First-principles data

Calculations on the ligand transfer F* + Zn(C2H5)2 → C2H5* + ZnF(C2H5), which hands C2H5 to a top La atom (originally bonded to 9 F) on LaF3(0001) (1.33 nm² cell) with RPBE//r2SCAN+rVV10 (remark: r2SCAN+rVV10 missed its lab check on barriers; a lower path may exist; the barrier may be largely the molecule's release from another site) yield an activation energy from the adsorbed state of 1.49 eV, an ETS relative to the separated reactants of 1.96 eV, a transition-state energy relative to the adsorbed products of 0.07 eV and an effective activation energy Ea,eff (largest uphill climb from any state to a later one, desorption included) of 2.10 eV.

With rev-vdW-DF2, we obtain for the band of the O-H stretch of OH bonded to Hf (one mode per cell) at the reacting site before the step O-H* + TiCl4 → O-TiCl3* + HCl on hydroxylated m-HfO2(-111) (2.3 terminal OH and 2.3 μ-OH per nm²) (slab model with a cell area of 1.3 nm²) a bond length averaged over the stretching bonds of 0.972 Å.

With r2SCAN+rVV10, we obtain for the band of the antisymmetric deformation of CH3 bonded to O (6 modes per cell) at the reacting site after the step O-H* + Si(nPr)(OMe)3 → O-Si(OMe)3* + C3H8 on α-cristobalite SiO2(101) with 4.9 single silanols per nm² (1.6 nm² cell) (remark: such values missed their lab check in r2SCAN+rVV10; the product may have lower forms) a lowest harmonic frequency in the band of 1480 cm⁻¹ and a highest harmonic normal-mode frequency within the band of 1497 cm⁻¹.

Calculations on the La–Sr complex (La_Zr–Sr_Hf) in HfO4Zr in Pc, #7 (atomically ordered alloy, global-minimum geometry for each charge state q) with DD-r2SCAN (remark: not checked against measurements) yield a V_rel (q = 0) of 28.1 Å^3.

With HSE06 ΔSCF on r2SCAN+rVV10 geometries, we obtain for an F atom (bonded to C, and to Al of the surface) of intact adsorbed CH2F2 on clean α-Al2O3(0001) (surface concentration Γ = 0.73 nm⁻²) (remark: not checked against measurements) a ΔBE(F 1s) vs. F bonded to C in CH2F2(g) of 0.17 eV.

With PBEsol, we obtain for a 3-atom Mg cluster on the bare RuO2(110) surface (without surface reaction) (remark: the same calculation in r2SCAN+rVV10 missed its lab check; rests on an intact structure that is metastable against reacting with the surface; the slab's magnetism may be an artefact) a heaped or upright minus flat-lying energy difference of 2.33 eV.

Calculations on an O atom (bonded to 2 Ga and 1 Zn; 3.08 Å from the defect) (the higher in shift of 2 such) at an O vacancy (charge +2; the missing O was bonded to 1 Ga and 3 Zn; nearest metals Ga at 2.0 Å, Zn at 2.1 Å, Zn at 2.7 Å, Zn at 2.8 Å and Ga at 3.4 Å) in amorphous multicomponent oxide with In, Ga and Zn cations in a mole ratio of 1:3:6 with r2SCAN (remark: not checked against measurements; a learned potential made the glass; without the cell's charged background, about 0.2 eV higher per unit of positive charge; with the core hole its sign may differ) yield an O 1s binding energy shift without final-state effects, relative to the O average in the defect-free film of 0.59 eV and an initial-state O 1s core-level binding energy shift relative to the same atom in the defect-free structure of 0.14 eV.

With PBEsol ΔSCF on r2SCAN+rVV10 geometries, we obtain for a C atom (bonded to H and 2 C, and to Mo of the surface; C-C 1.44 to 1.45 Å, C-surface Mo 2.61 Å) of intact adsorbed NiCp2 on bare Mo(110) (coverage 0.89 per nm²) (remark: its lab check passed, but had no case like this; partly dissociated, with a bond stretched by over 18%; at best metastable, as a reacted form is lower) a C 1s core-level binding energy (CLBE, Fermi-level reference, aligned to one measured peak) of 284.56 eV.

With LDA, we obtain for lithium-substituted bulk Zn0.67Mg0.33O in the graphite-like hexagonal phase (sheets held planar, 4.17% of cations substituted, compensated by removing 2.08% of the oxygen) (relaxed lattice parameters and positions (zero stress), one Zn30Mg16Li2O47 SQS, no configurational averaging) (remark: not checked against measurements) a ΔE relative to wurtzite of 31.2 meV per formula unit.

With PBEsol on HSE06 geometries, we obtain for a Na atom occupying an Al lattice site in wurtzite AlN (charge 0, spin 1, about Cs symmetry, nucleus: Na with 4 N at 2.15 to 2.21 Å, part of the defect, 2.21 Å from the atom with the most spin) a ²³Na nuclear quadrupole coupling constant of -4.05 MHz and a Voronoi spin population of the atom of 0.054 electrons.

Calculations on an O atom (bonded to 1 Ga and 2 Zn; 2.82 Å from the defect) (the higher in coupling of 2 such) at an O vacancy holding two H (charge 0; as two H on metals; the missing O was bonded to 2 Ga and 1 Zn; nearest metals Ga at 2.0 Å, Zn at 2.0 Å, Ga at 2.3 Å, Ga at 3.2 Å and Ga at 3.2 Å) in amorphous Ga-Zn oxide (Ga:Zn = 2:1) with r2SCAN (remark: such values missed their lab check; a learned potential made the glass) yield a ¹⁷O quadrupolar coupling constant C_Q of 5.40 MHz and an asymmetry ηQ of the quadrupole coupling tensor of 0.47.

With PBEsol, we obtain for the band of the twist of CH2 bonded to two C (mixed with the rock of CH3 bonded to C; one mode per cell) at the reacting site after the step Si-H* + Ru(EtCp)(dmpd) → Si-Ru(EtCp)* + Hdmpd (dmpd = 2,4-dimethylpentadienyl) on Si(100)-(2×1):H with one H bonded to each Si of every dimer (slab model with a cell area of 1.2 nm²) (remark: not checked against measurements; the product may have lower forms) an infrared intensity I⊥ (per cell, field perpendicular to the surface plane) of 2.4 km/mol.

Calculations on a Pt atom (bonded to 4 C, and to 3 Rh of the surface) of intact adsorbed Pt(MeCp)Me3 on bare Rh(111) (coverage 1.01 per nm²) with PBEsol ΔSCF on r2SCAN+rVV10 geometries (remark: not checked against measurements; partly dissociated, with a bond stretched by over 18%; less sure for a transition metal in a compound) yield a core-level Pt 4f7/2 binding-energy shift (relative to Pt bonded to 8 C in gaseous Pt(MeCp)Me3, after adding the adsorbate-free surface's work function) of -1.17 eV.

With one-shot HSE06 on r2SCAN+rVV10 orbitals and geometries, we obtain for a polar o-phase (Pca21) ZrO2 (010) film with 6 layers of metal ions and vacuum on both sides (polar along c, each face carrying 4 H2O per 27 Å² surface cell) (remark: not checked against measurements; some molecules are loosely bound and turn easily; sensitive to the arrangement of H; the k-mesh can miss a band edge) an electron affinity E_vac − EC (bulk EC, avg. of both faces) of 2.96 eV.

With HSE06-D3(BJ) on r2SCAN+rVV10 geometries, we obtain for a bilayer of GaSe-type GaInS2 (S-Ga-In-S from the bottom) in AbbA AccA stacking (sites labeled bottom to top, uppercase for anions and lowercase for cations) (remark: not checked against measurements; sensitive to the layer spacing, which this method didn't relax) a ΔE w.r.t. AbbA BaaB stacking of 100.42 meV per unit cell.

With one-shot HSE06 on r2SCAN+rVV10 orbitals and geometries, we obtain for a vacuum-separated HfO2 (111) slab containing 6 cation layers and constructed from the monoclinic structure (space group P21/c) (Y-doped in the first subsurface cation layer, 2 Y on Hf sites and 1 oxygen vacancy per 49 Å², unpassivated) (remark: not checked against measurements; the k-mesh can miss a band edge) an ionisation potential of the dopant-side surface of 7.09 eV, an ionisation energy of the far face of 7.93 eV, an electron affinity χ on the dopant side of 2.18 eV, a surface electron affinity on the side of the slab furthest from the dopant atoms of 3.01 eV and a calculated band gap (counting any surface states) of 4.92 eV.